ZrHfS2TeSe, freestanding sheet | SevenNet-0 (machine-learned potential) | alloy formation energy referenced to the corresponding HfZrS2Se2 and HfZrS2Te2 sheets -13.04 meV per atom